First-principles data

Formula & System & Method & Remark & E_f (q = -1) [eV] \\
\hline
F_i in a-InGaZnO4 & at a site where it rests at charge -1 as a fluoride ion, with F bonded to In at 2.12 Å, Zn at 2.23 Å, In at 2.28 Å, Fermi level at the conduction band minimum, against ½F2 & DD-PBE0 & a learned potential made the glass; not checked against measurements; one site in one model; includes a lasting rearrangement of the glass & -3.72 \\